MgZn2O3 (11-20) in #156, slab thickness = 6.4 Å | DFT-LDA | surface formation energy 1.35 J/m²
ordered Hg0.5Mg0.5Se in #186, Br dopant on a Se site (next to 1 Hg and 3 Mg), on 1 of 16 sublattice sites | PBEsol+D3 (remark: doubtful: it includes the strain energy of another functional's geometry) | substitution energy 0.42 eV